DFT results

When copper (Fm-3m, no. 225) (biaxial ε∥ = -1.5%, (001) plane) is calculated with PBE, the resistivity times mean free path, ρλ (in the basal plane) is 6.750 10⁻¹⁶ Ω m², the resistivity times mean free path, ρλ (along c) is 6.634 10⁻¹⁶ Ω m², the energy relative to the unstrained cell is 2.744 meV/atom and the mean in-plane stress, positive in tension is -2.362 GPa.
We ran PBEsol on WHf2CN2 (P3m1, no. 156) and found that its resistivity times mean free path, ρλ (in the basal plane) is 8.885 10⁻¹⁶ Ω m², its resistivity times mean free path, ρλ (along c) is 41.35 10⁻¹⁶ Ω m², its Poisson's ratio (Hill average) is 0.240, its longitudinal speed of sound in a polycrystal is 6.113 km/s, its transverse speed of sound in a polycrystal is 3.574 km/s and its elastic Debye temperature is 526.9 K.